| formula | symmetry | functional | result |
|---|---|---|---|
| KGaH2 | Cmcm, No. 63 | r2SCAN shifted to the HSE06 gap | refractive index at 589 nm (along a) 2.01; refractive index at 589 nm (along b) 2.08; refractive index at 589 nm (along c) 4.64 |
| RbLi2BiI6 | R-3, No. 148 | r2SCAN shifted to the HSE06 gap with spin–orbit coupling | refractive index at 589 nm (across c) 2.47; refractive index at 589 nm (along c) 2.30 |
| BaPdSeO6 | P312, No. 149 | r2SCAN shifted to the HSE06 gap | refractive index at 589 nm (across c) 2.36; refractive index at 589 nm (along c) 2.07 |
| CsW(PO4)2 | C2/m, No. 12 | r2SCAN+U shifted to the HSE06 gap | refractive index at 589 nm (at 25° from a) 1.76; refractive index at 589 nm (at 7° from c) 1.85; refractive index at 589 nm (at 25° from b) 1.88 |
| PuCl3 | R-3, No. 148 | r2SCAN+rVV10 shifted to the HSE06 gap | refractive index at 589 nm (across c) 1.78; refractive index at 589 nm (along c) 1.69 |
| CaNiO3 | P63mc | r2SCAN+U shifted to the HSE06 gap | refractive index at 589 nm (across c) 2.48; refractive index at 589 nm (along c) 2.80 |
| NaGaP2Se6 | P-31c, No. 163 | r2SCAN+rVV10 shifted to the HSE06 gap | refractive index at 589 nm (across c) 3.19; refractive index at 589 nm (along c) 2.60 |
| Ga4AlSb5 | R3m | r2SCAN+rVV10 shifted to the HSE06 gap | refractive index at 589 nm (across c) 4.58; refractive index at 589 nm (along c) 4.63 |
| Tl2HgSnTe4 | I-42m, No. 121 | r2SCAN+rVV10 shifted to the HSE06 gap | refractive index at 589 nm (across c) 3.82; refractive index at 589 nm (along c) 4.72 |
| WMoSe4 | P-6m2 | r2SCAN+rVV10 shifted to the HSE06 gap | refractive index at 589 nm (across c) 4.67; refractive index at 589 nm (along c) 3.33 |
| Ca2ScGaTe5 | Cmc21, No. 36 | r2SCAN+rVV10 shifted to the HSE06 gap | refractive index at 589 nm (along a) 3.40; refractive index at 589 nm (along b) 3.35; refractive index at 589 nm (along c) 3.49 |
| RbAsS3 | P21, No. 4 | r2SCAN+rVV10 shifted to the HSE06 gap | refractive index at 589 nm (along b) 2.28; refractive index at 589 nm (at 9° from c) 2.44; refractive index at 589 nm (nearly perpendicular to the bc plane) 2.71 |